{"formula": "Y4Rh7Ge6", "sg": "Im-3m", "xc": "DFT-r2SCAN", "mean Bader basin volume (Y) [Å³]": 13.8, "mean Bader basin volume (Rh) [Å³]": 18.7, "mean Bader basin volume (Ge) [Å³]": 17.6}